r2SCAN with the coupling to phonons predicts that ReTc2C (space group P-6m2) has a linear specific heat coefficient at the r2SCAN level of 6.96 mJ/(mol K²).
vdW-DF3-opt2 gives AuPO4 (space group C2/c) a formation energy from the elements of -1.39 eV per atom.
r2SCAN predicts that Hf3RhN (space group Cmcm) has an average volume per atom of 16.2 Å^3/atom.
r2SCAN gives Ca3Sb5AsO18 (space group P321) a CBM effective mass of 0.39 m_e.